{"formula": "Rh2InGa", "sg": "P4/mmm", "xc": "revTPSS", "ρ [g cm⁻³]": 10.97, "N(EF) [per eV per atom]": 0.31}
{"formula": "KRh5P3", "sg": "P4/nmm", "xc": "DFT-r2SCAN", "ρ [g cm⁻³]": 6.55, "signed distance to the hull of all other phases (positive above) [meV per atom]": 13, "cohesion energy [eV/atom]": 5.04, "N(EF) [per eV per atom]": 0.40}
{"formula": "CrRh2Se4", "sg": "C2/m, No. 12", "xc": "DFT-r2SCAN", "ρ [g cm⁻³]": 7.06, "signed distance to the hull of all other phases (positive above) [meV per atom]": 42, "N(EF) [per eV per atom]": 0.24}
{"formula": "Zr6In2N", "sg": "Fm-3m, No. 225", "xc": "DFT-r2SCAN", "ρ [g cm⁻³]": 7.19, "signed distance to the hull of all other phases (positive above) [meV per atom]": 79, "cohesion energy [eV/atom]": 5.49, "N(EF) [per eV per atom]": 0.92}